{"formula": "CuPt-type AlInP2", "case": "[0001] axis strained uniaxially by +1%", "xc": "MACE-MPA-0 (machine-learned potential)", "strain energy per atom [meV per atom]": 0.961, "uniaxial tensile stress (negative in compression) [GPa]": 1.309}
{"formula": "yttrium sesquiselenide", "sg": "C2/m", "case": "(001)-plane biaxial strain: +1.5%", "xc": "r2SCAN", "minimum optical phonon frequency ω_min at the Γ point (imaginary modes negative) [1/cm]": 74.56}
{"formula": "Be4Cd3S6Se", "sg": "R3m", "xc": "HSE06", "computed band gap [eV]": 2.87}
{"formula": "Au2In3Sn", "sg": "R3m", "xc": "rev-vdW-DF2", "DOS near E_F (about ±0.2 eV) [states/eV per atom]": 0.361}
{"formula": "MgSnGe2O6", "sg": "R3", "xc": "vdW-DF3-opt2", "conduction-band effective mass [m_0]": 0.31}
{"formula": "K2TeCl4", "sg": "I4/mmm", "xc": "PBE0", "computed E_g^dir [eV]": 3.964}
{"formula": "Ga3InSb4", "sg": "R3m", "xc": "PBEsol", "formation energy from the elements [eV/atom]": -0.09}
{"formula": "Cu2NiPt", "sg": "C2/m", "xc": "HSE06", "computed band gap [eV]": 0.00}